Computed values

Compound, Case, Method, Remark, "Free-surface segregation energy from an interstitial site in bulk TiSi2 (negative if bound), solute on the AlN fracture surface [eV]"
interstitial B at the metastable form of the coincidence interface of C54 TiSi2(001) with N-terminated wurtzite AlN(000-1), "one solute atom per 0.79 nm², matched at 4:9 surface cells, rotated by 0.1°, AlN strained by 2.5% and 1.9%, with a the shortest axis and c the longest", r2SCAN, "not checked against measurements; an idealized interface, with no sites tried inside the AlN; the clean interface may be only metastable; may not be fully relaxed; the conductor would break within itself first; the fracture surfaces are metastable; includes a transfer of charge that parted faces wouldn't have", -3.84